DFT results

At the r2SCAN molecular dynamics level, one impact of a neutral 35 eV Ar atom on bare MgO(100) (incident along the normal, aimed at a point 0.1 Å from the middle of the widest gap between the top atoms, on a line that passes 1.40 Å from O at the top and 1.45 Å from Mg at the top, slab at 0 K, depths below the host's highest atom, negative above it) (remark: one trajectory, not a mean) shows a depth of the projectile (at 1 fs) of -3.77 Å, a depth of the projectile (at 6 fs) of -3.12 Å, a depth of the projectile (at 11 fs) of -2.47 Å, a depth of the projectile (at 16 fs) of -1.82 Å, a depth of the projectile (at 21.4 fs) of -1.18 Å and a depth of the projectile (at 25.1 fs) of -0.80 Å.
According to r2SCAN molecular dynamics, one impact of a neutral 25 eV F atom on free monolayer of h-BN (incident along the normal, aimed at a point 0.1 Å from the highest B atom, on a line that passes 0.10 Å from B at the top and 1.38 Å from N at the top, slab at 0 K, depths below the host's highest atom, negative above it) (remark: one trajectory, not a mean) has a depth of the projectile (at 0.6 fs) of -3.06 Å, a depth of the projectile (at 4.5 fs) of -2.43 Å, a depth of the projectile (at 8.4 fs) of -1.80 Å, a depth of the projectile (at 12.3 fs) of -1.18 Å, a depth of the projectile (at 14.7 fs) of -0.91 Å and a depth of the projectile (at 28.1 fs) of -0.95 Å.
At the r2SCAN molecular dynamics level, one impact of a neutral 25 eV Ar atom on rearranged bare m-HfO<sub>2</sub> (001) (incidence along the normal, b = 1.72 Å to O at the top and b = 0.10 Å to Hf at depth 0.9 Å below the top, aimed 0.1 Å from the highest Hf atom, slab at 0 K, depths referenced to the host's highest atom, positive below, negative above) (remark: one trajectory, not a mean) shows a depth of the projectile (at 39.9 fs) of -0.95 Å, a depth of the projectile (at 48.6 fs) of -1.52 Å, a depth of the projectile (at 57.1 fs) of -2.08 Å and a depth of the projectile (at 65.6 fs) of -2.64 Å.
According to r2SCAN molecular dynamics, one impact of a neutral 50 eV Ar atom on rearranged amorphous Si<sub>3</sub>N<sub>4</sub> with NH<sub>2</sub> and NH groups (straight down the normal, aimed 1.32 Å off the N atom sitting 3.1 Å below the top and 1.86 Å off the N atom sitting 2.8 Å below the top, slab at 0 K, depth measured downward from the host's highest atom, negative above) (remark: the slab is thin for this impact; one trajectory, not a mean; a learned potential made the glass) has a depth of the projectile (at 25.9 fs) of 2.64 Å, a depth of the projectile (at 32.7 fs) of 2.87 Å, a depth of the projectile (at 60.8 fs) of 2.50 Å, a depth of the projectile (at 107.5 fs) of 1.57 Å, a depth of the projectile (at 176.9 fs) of -0.02 Å and a depth of the projectile (at 219.8 fs) of -1.12 Å.